Calculated properties

At the MS1 level, a neutral In-on-As antisite (next to 4 Ga) in In4Ga2P3As3 (P-4m2) (24-atom cell) shows a theoretical energy separation between the highest filled and lowest empty states of 0.000 eV.